First-principles data

formula & space group & case & theory & longitudinal speed of sound in a polycrystal [km/s] & transverse speed of sound in a polycrystal [km/s] & elastic Debye temperature [K] \\
\hline
cubic strontium plumbate & No. 221 & at the lattice parameters of SrTiO$_3$ & SevenNet-0 (machine-learned potential) & 6.414 & 3.100 & 449.8 \\